First-principles data

formula	space group	theory	remark	result	measured
triclinic Ba7NiIr8F48	P1	r²SCAN	the magnetic order is undecided	max. atomic moment 1.68 μ_B; μ_0M 0.13 T; energy of the lowest non-ferromagnetic order relative to the ferromagnetic state 0.0 meV per magnetic atom	-
rhombohedral Fe2SiO4	R-3	r2SCAN+U	-	max. atomic moment 3.34 μ_B; μ_0M 0.00 T; energy of the lowest non-ferromagnetic order relative to the ferromagnetic state -22 meV per magnetic atom	Fe2SiO4 (fayalite, Pnma): ordered moment 3.83 μB (for Fe, 35 K, M2 site, neutron diffraction)
orthorhombic Nd7ThRu8O24	Pmm2	r²SCAN	4f moments left out; the magnetic order is undecided	max. atomic moment 0.59 μ_B; μ_0M 0.07 T; Fermi-level spin polarization magnitude 81 %; energy of the lowest non-ferromagnetic order relative to the ferromagnetic state -11 meV per magnetic atom	-
orthorhombic Gd3TaO4N2	Cmc2_1	HSE	the magnetic order is undecided	max. atomic moment 6.87 μ_B; μ_0M 0.00 T; energy of the lowest non-ferromagnetic order relative to the ferromagnetic state -2 meV per magnetic atom	-
cubic K2LiGdH6	Fm-3m	r²SCAN	-	max. atomic moment 6.83 μ_B; μ_0M 0.00 T; energy of the lowest non-ferromagnetic order relative to the ferromagnetic state -1 meV per magnetic atom	-
Mn5Co2N	Cmmm	r²SCAN	-	max. atomic moment 3.40 μ_B; μ_0M 0.00 T; Fermi-level spin polarization magnitude 0.00 %; energy of the lowest non-ferromagnetic order relative to the ferromagnetic state -110 meV per magnetic atom	-
Ta2MoO6	P-31m	r2SCAN+U	-	max. atomic moment 1.86 μ_B; μ_0M 0.00 T; energy of the lowest non-ferromagnetic order relative to the ferromagnetic state -33 meV per magnetic atom	-
Bi2CuO4	P42/mbc	r²SCAN	-	max. atomic moment 0.68 μ_B; μ_0M 0.00 T; energy of the lowest non-ferromagnetic order relative to the ferromagnetic state -1 meV per magnetic atom	Bi2CuO4 (P4/ncc): ordered moment 0.63 μB (for Cu, very low temperature)
triclinic Sr16PaRuTa6O24N8	P1	r²SCAN	the magnetic order is undecided	max. atomic moment 1.42 μ_B; μ_0M 0.00 T; energy of the lowest non-ferromagnetic order relative to the ferromagnetic state -1 meV per magnetic atom	-
triclinic La15Ni9O32	P1	r2SCAN+U	the magnetic order is undecided	max. atomic moment 1.64 μ_B; μ_0M 0.14 T; Fermi-level spin polarization magnitude 95 %; energy of the lowest non-ferromagnetic order relative to the ferromagnetic state -21 meV per magnetic atom	-
hexagonal Nb2FeAl3	P6_3/mmc	r²SCAN	-	max. atomic moment 2.32 μ_B; μ_0M 0.00 T; Fermi-level spin polarization magnitude 0.00 %; energy of the lowest non-ferromagnetic order relative to the ferromagnetic state -79 meV per magnetic atom	-
tetragonal UAu2Al2	P4/nmm	r²SCAN	-	max. atomic moment 2.67 μ_B; μ_0M 0.00 T; Fermi-level spin polarization magnitude 0.00 %; energy of the lowest non-ferromagnetic order relative to the ferromagnetic state -36 meV per magnetic atom	-
Hg3Cd8MoS12	P1	r2SCAN+rVV10	-	max. atomic moment 2.26 μ_B; μ_0M 0.00 T; Fermi-level spin polarization magnitude 0.00 %; energy of the lowest non-ferromagnetic order relative to the ferromagnetic state -5 meV per magnetic atom	-
orthorhombic ZrFeP	Pnma	r²SCAN	-	max. atomic moment 2.31 μ_B; μ_0M 0.00 T; Fermi-level spin polarization magnitude 0.00 %; energy of the lowest non-ferromagnetic order relative to the ferromagnetic state -74 meV per magnetic atom	-
tetragonal Co2Zn	I4/mmm	r²SCAN	-	max. atomic moment 1.77 μ_B; μ_0M 1.10 T; Fermi-level spin polarization magnitude 43 %; energy of the lowest non-ferromagnetic order relative to the ferromagnetic state 7 meV per magnetic atom	-
tetragonal SrNi2Zn3	P4/nmm	r2SCAN+rVV10	-	max. atomic moment 0.06 μ_B; μ_0M 0.00 T; Fermi-level spin polarization magnitude 0.00 %; energy of the lowest non-ferromagnetic order relative to the ferromagnetic state -25 meV per magnetic atom	-